Calculations on ordered W0.5Mo0.5Al in Pm, No. 6 (at the lattice parameters of WMoNi2) with HSEsol yield a density of states within about 0.2 eV of the Fermi level of 0.349 states/eV per atom.